Simulation summary

1. zinc-blende cadmium(II) selenide in F-43m, No. 216: TPSSh computed maximum gap around the Fermi energy 1.357 eV, computed E_LUMO − E_HOMO 1.357 eV [experiment: band gap = 1.7 eV (zincblende, 300 K)]